{"formula": "atomic H adsorbed on Ru(0001) precovered with 1.3 dmbd per nm²", "case": "1.59 nm² cell, dmbd: 2,3-dimethylbutadiene", "xc": "r2SCAN+rVV10//rev-vdW-DF2", "remark": "the same calculation in rev-vdW-DF2 missed its lab check on clean surfaces", "formation energy (against H2(g)) [eV]": -0.67}
{"formula": "near-interfacial V_O in an amorphous HfO2/InGa3Zn2O8 bilayer, both layers amorphous", "case": "6.3 Å from interface 1 in a-InGa3Zn2O8, coordinated by 2 Ga and 1 In, EF at the a-InGa3Zn2O8 VBM, chemical potential referenced to O2 molecules", "xc": "HISS", "remark": "one site in one model; a nearby site is lower; a lower state of another sort isn't counted; a lower structure may be missing; not checked against measurements", "formation energy (charge +2) [eV]": -1.16}
{"formula": "atomic H adsorbate/Ti5Si3(0001) (mixed Si/Ti termination)", "xc": "r2SCAN+rVV10//rev-vdW-DF2", "remark": "the same calculation in rev-vdW-DF2 missed its lab check; run without spin, with rev-vdW-DF2's change with spin added; the program warned about an electronic state", "formation energy (against H2(g)) [eV]": -1.46}
{"formula": "SiH2CH3 adsorbed on Ni-terminated δ-Ni2Si(100) (axes b < a < c)", "xc": "rev-vdW-DF2", "remark": "this method missed its lab check", "formation energy (against CH4(g), SiH4(g) and H2(g)) [eV]": -1.74}
{"formula": "IrO(acac) adsorbate on Ir(211)", "case": "acac: acetylacetonate", "xc": "rev-vdW-DF2", "remark": "this method missed its lab check", "formation energy (against Ir(s), CH4(g), H2O(g) and H2(g)) [eV]": 4.05}
{"formula": "CCHCHCHC adsorbed on Si-terminated Mo5Si3(110)", "xc": "r2SCAN+rVV10//rev-vdW-DF2", "remark": "the same calculation in rev-vdW-DF2 missed its lab check", "formation energy (against CH4(g) and H2(g)) [eV]": 6.26}
{"formula": "adsorbed CHCHCCH on Ni–Si-terminated NiSi(010) (lattice constants ordered b < a < c)", "xc": "optB88-vdW//rev-vdW-DF2", "remark": "the same calculation in rev-vdW-DF2 missed its lab check", "formation energy (against CH4(g) and H2(g)) [eV]": 3.96}
{"formula": "monatomic carbon adsorbed on the (100) facet of CoSi terminated by both Co and Si after adsorption of 15.4 silicon atoms per square nanometer", "case": "slab area 1.17 × 10⁻¹⁴ cm² per cell", "xc": "RPBE//rev-vdW-DF2", "remark": "the same calculation in rev-vdW-DF2 missed its lab check on clean surfaces; the surface itself rearranges", "formation energy (against CH4(g) and H2(g)) [eV]": 1.89, "change in adsorption energy from the clean surface (positive if weaker) [eV]": -1.19}